DFT results

r2SCAN+rVV10 gives Sc substituting for Ti in TiRhAs (space group Pnma) (1 in 8) a density of electronic states g(E) within roughly 0.4 eV on either side of the Fermi level of 0.461 states/eV per atom. LDA gives orthorhombic Ti8Si4CdSb11 (space group Imm2) a density of electronic states g(E) within roughly 0.4 eV on either side of the Fermi level of 0.481 states/eV per atom. HSE06 gives LaY2ScP4 (space group P2/m) a density of electronic states g(E) within roughly 0.4 eV on either side of the Fermi level of 0.062 states/eV per atom. r2SCAN gives substitutional arsenic on the carbon site (site 4 of 7) in rhombohedral GeSi7C7Sn (space group R3m) (14.3% As) a density of electronic states g(E) within roughly 0.4 eV on either side of the Fermi level of 0.159 states/eV per atom.